Q: What does HSE give for Ni₃W (P6₃/mmc, no. 194) (at the lattice parameters of WIr₃)?
A: The calculated energy gap is 0.0 eV.

Task: estimate the HSE result for InAg₄Y₃Se₈ (C2/m, no. 12) (at the lattice parameters of Y₃Ag₄InS₈).
Answer: calculated energy gap 1.3 eV

Task: estimate the HSE result for Nb₄B₂SnS (P-6m2, no. 187).
Answer: calculated energy gap 0.0 eV

Task: estimate the GGA-PBEsol result for Bi2SiO5 (Cmc21) (-0.5% biaxial strain in the (100) plane).
Answer: calculated energy gap 2.8 eV

Task: estimate the GW (G0W0 from r2SCAN) result for LaTeCl (Pnma, no. 62).
Answer: calculated energy gap 2.0 eV

Q: What does HSE give for Ge3Si (P-3m1)?
A: The calculated energy gap is 0.8 eV.

Task: estimate the HSE result for ordered Sc₀.₅In₀.₅N (R-3m, no. 166) (at 5 GPa).
Answer: calculated energy gap 3.1 eV

Task: estimate the HSE result for MgBa₂O₃ (Immm, no. 71).
Answer: calculated energy gap 3.4 eV